First-principles data

NiAl (nickel monoaluminide) (No. 65), ε_biaxial = -2%, strain plane (110); DFT-r2SCAN; density of states within about 0.4 eV of the Fermi level 0.411 states/eV per atom
WNbS3Te (No. 156); DFT (LDA) (remark: doubtful); density of states within about 0.4 eV of the Fermi level 0.482 states/eV per atom
ZrMoCN (No. 156); DFT (LDA); volume 10.7 Å³/atom
TlGaSSe, Cd substituting for Tl in a sheet, 11.1% Cd; DFT-PBEsol (remark: doubtful); work function 5.41 eV
GaAl4P5 (Imm2), neutral P vacancy (next to 3 Al and 1 Ga), 30-atom cell, from the pure elements; r2SCAN+D3(BJ)-ATM (remark: doubtful: it includes the strain energy of another functional's geometry); formation energy 4.59 eV
HfSnO4 (No. 65), (010) surface plane, slab thickness = 6.8 Å; DFT-PBEsol; mean distance to the nearest neighbour 1.997 Å; distance between the film's outermost nuclei 6.425 Å; shortest distance between two atoms 1.941 Å
3R-NbS2 (R3m), sheet, 1 layer; r2SCAN+rVV10; density of states within about 0.2 eV of the Fermi level 0.837 states/eV per atom
PtNiSi2 (No. 31), (100) surface plane, slab thickness = 7.0 Å; DFT-PBE; density of states within about 0.2 eV of the Fermi level 0.408 states/eV per atom
Hf2TiS6 (No. 12), freestanding sheet, 2 monolayers; DFT-PBE; electron affinity 5.61 eV
InGa2SbAs2 (No. 156), (11-20) surface plane, slab thickness = 8.6 Å; DFT-PBE; computed band gap 0.88 eV
CrFeAs2 (No. 26); DFT-PBEsol; largest spin moment on one atom 1.233 μB
P-gold(I) bromide, freestanding sheet, 3 monolayers; rev-vdW-DF2; electron effective mass 0.64 m_e
Y2BiO2 (No. 139); DFT-PBEsol (remark: doubtful); density of states within about 0.2 eV of the Fermi level 0.118 states/eV per atom
RhCo2 (No. 164), (11-20) surface plane, slab thickness = 3.9 Å; DFT-PBE; work function 4.40 eV
NiGe (nickel germanide) (No. 166), (11-20) surface plane, slab thickness = 9.8 Å; DFT-PBEsol; computed band gap 0.00 eV
Cs3RbLi2In2Cl12 (R3m); DFT-PBEsol; hole mass (harmonic mean over directions) 1.552 m_e; energy of mixing from Cs2LiInCl6 and Rb2LiInCl6 in the R-3m structure 0.510 meV/atom
ordered ZnSe0.5Te0.5 (No. 115), Bi-on-Te substitution, 1-in-8 replacement; PET-MAD-S 1.6 (machine-learned potential); substitution energy 2.04 eV
YRu3B2 (P6/mmm), Lu substituting for Y, 25% Lu; DFT-r2SCAN; lattice constant a 5.476 Å; lattice constant c 3.014 Å; mean distance from the doped site to its 20 nearest neighbours 3.121 Å; change in volume per atom -0.400 %
zinc-blende TiC (F-43m), (110) surface, 6.7 Å film; DFT-PBE; computed smallest direct gap 0.550 eV
YScGaAlN4 (No. 10); PET-OMAD-S (machine-learned potential); shear modulus (Hill average) 122.9 GPa; Young's modulus (Hill average) 299.1 GPa; highest zone-centre vibration of the computed cell 677.7 cm⁻¹
ordered Cd0.6Zn0.4S0.4Se0.6 (No. 8), (010) surface plane, slab thickness = 6.2 Å; DFT-PBE; surface energy 0.33 J/m2
ordered Na0.5Li0.5Nb2O5 (No. 12); DFT-PBE; density of states within about 0.4 eV of the Fermi level 0.192 states/eV per atom
SnSiGeO6 (No. 1); DFT-HSE06; computed widest gap near the Fermi level 4.933 eV; computed gap between filled and empty levels 4.933 eV
Si3C (No. 156); DFT-PBE; density of states within about 0.2 eV of the Fermi level 0.215 states/eV per atom; mean Fermi velocity 4.912 10⁵ m/s